Calculated properties

DD-r2SCAN predicts that the As interstitial in Si (silicon) (net spin 1 μB at charge 0 and 0 μB at charge -1) (remark: one vibration describes it poorly; such values missed their lab check) has a Huang Rhys factor (charge 0, from the geometry of charge -1) of 12, an effective phonon energy (charge 0, along the 0/-1 configuration coordinate) of 10 meV, a Huang Rhys factor (charge -1, from the geometry of charge 0) of 12 and an effective phonon energy (charge -1, along the 0/-1 configuration coordinate) of 10 meV.

HISS gives Hg incorporated on the Si sublattice in alpha-quartz silica (net spin 1 μB at charge -1 and 0 μB at charge -2, in a metastable form at charge -1) (remark: one vibration describes it poorly; such values missed their lab check) a Huang Rhys factor (charge -1, from the geometry of charge -2) of 48, an effective phonon energy (charge -1, along the -1/-2 configuration coordinate) of 16 meV, a Huang Rhys factor (charge -2, from the geometry of charge -1) of 52, an effective phonon energy (charge -2, along the -1/-2 configuration coordinate) of 19 meV, an emission width at 0 K (electron capture at charge -1) of 0.54 eV and an emission width at 0 K (hole capture at charge -2) of 0.52 eV.

r²SCAN gives P incorporated on the O sublattice in monoclinic hafnium oxide (No. 14) (on the O site with 3 Hf neighbours at a mean 2.08 Å, net spin 1 μB at charge +6 and 0 μB at charge +5, in a metastable form at charge +5) (remark: it has rearranged away from the named sites; one charge is never the lowest (negative U); an unsure charge correction; one vibration describes it poorly; from an extrapolated curve; such values missed their lab check) a Huang Rhys factor (charge +6, from the geometry of charge +5) of 45.

HSE predicts that interstitial H in β-Si3N4 (P63/m) (net spin 0 μB at charge +1 and 1 μB at charge 0, in a metastable form at charge +1) (remark: a lower electronic state was found; one charge is never the lowest (negative U); one vibration describes it poorly; from an extrapolated curve; such values missed their lab check) has a Huang Rhys factor (charge 0, from the geometry of charge +1) of 41.